Simulation summary

Within r2SCAN+rVV10, Na$_{2}$SnTeO$_{6}$ (P2$_{1}$/c) is found to have a ρ of 5.70 g cm⁻³, an energy relative to competing phases of 28 meV/atom and a cohesive energy E$_{c}$ of 4.24 eV/atom. LiRhO$_{2}$ (I4$_{1}$/amd) was studied in r2SCAN+rVV10, where its volume per atom equals 9 Å3/atom. the CrBe$_{3}$ (111) surface (Pm$\bar{3}$m) (spin-restricted) was studied in PBE, where its surface formation energy equals 3.2 J/m². a 3C-BP voltage-blocking layer 20 µm thick with a dopant concentration of 2·10¹⁵ cm⁻³ was studied in VASP (mBJ), where its breakdown voltage equals 861 V, its E$_{crit}$ equals 0.815 MV/cm, its E(α$_{n}$ = 10⁴ cm⁻¹) equals 1.00 MV/cm and its electron v$_{d}$ at breakdown equals 1.27 10⁷ cm/s.